DFT results

formula	symmetry	theory	result
BePH	C2/m	r²SCAN+rVV10	EFG tensor eigenvalue V$_{zz}$ for H 1.76 ×10²¹ V/m²; η$_{Q}$(H) 0.02; H quadrupolar coupling constant C$_{Q}$ (absolute value) 0.122 MHz; highest NQR transition frequency for H 0.092 MHz
potassium silver uranium chloride KAgUCl$_{6}$	P-31c	r²SCAN+U	EFG tensor eigenvalue V$_{zz}$ for Cl -4.32 ×10²¹ V/m²; η$_{Q}$(Cl) 0.34; Cl quadrupolar coupling constant C$_{Q}$ (absolute value) 8.53 MHz; highest NQR transition frequency for Cl 4.35 MHz
Er-Tc compound ErTc$_{2}$	P6$_{3}$/mmc	r2SCAN	imaginary part of the interband dielectric function at 3 eV 18; imaginary part of the interband dielectric function at 5 eV 8.2
PdAl6Si2	P-62m	r2SCAN	EFG tensor eigenvalue V$_{zz}$ for Pd 3.96 ×10²¹ V/m²; η$_{Q}$(Pd) 0.00; Pd quadrupolar coupling constant C$_{Q}$ (absolute value) 63.2 MHz; highest NQR transition frequency for Pd 19.0 MHz; EFG tensor eigenvalue V$_{zz}$ for Si 1.18 ×10²¹ V/m²; η$_{Q}$(Si) 0.00